| Crystal | Space group | Case | Functional | Result |
|---|---|---|---|---|
| InScCu2O2Te2 | P4mm | - | DFT-LDA | DOS within ~0.2 eV of EF 0.254 states/eV per atom |
| TiTaCr4 | F-43m | +2% (110) biaxial strain | DFT-LDA | volume per atom 13.1 Å3/atom |
| HfTiPd2W2 | Imm2 | - | rev-vdW-DF2 | DOS within ~0.2 eV of EF 1.047 states/eV per atom |
| CaCAs2 | R-3m | - | PET-MAD-S 1.6 (machine-learned potential) | formation energy per atom 0.10 eV/atom |